First-principles data

ordered Sn0.5Ge0.5O2 (I41md) was studied in HSE, where its electron Fermi-surface complexity factor calculated with the HSE06 hybrid functional equals 1, its HSE06 electron effective mass along the lightest direction equals 0.22 mₑ, its HSE06 conduction-band effective mass in the heavy-mass direction equals 0.27 mₑ, its assured HSE06 conduction-band complexity factor equals 1, its assured electron DOS mass m_de calculated with the HSE06 hybrid functional equals 0.25 mₑ and its smallest HSE06 direct gap between the first and second conduction bands near the band edge (up to 5 eV) equals 3.51 eV.